Computed values

unsupported (1̄11) nanosheet comprising 6 cationic layers of m-Hf₀.₅Zr₀.₅O₂ (P21/c), alternate hafnium and zirconium planes, bare faces, 1 beryllium in place of hafnium and 1 oxygen vacancy per 44 Å² cell, dopants in the first cation layer from the surface
functional: one-shot HSE06 on r2SCAN+rVV10 orbitals and geometries
remark: the same calculation in r2SCAN+rVV10 missed its lab check
segregation energy of Be from the film's middle, negative if favorable: -1.974 eV per Be

unsupported (1̄11) nanosheet comprising 6 cationic layers of m-ZrO₂ (P21/c), clean surfaces, 1 Be substituting for Zr and 1 O vacancy per 44 Å² cell, dopants in the surface cation layer
functional: r2SCAN on r2SCAN+rVV10 geometries
remark: the same calculation in r2SCAN+rVV10 missed its lab check
segregation energy of Be from the film's middle, negative if favorable: -1.972 eV per Be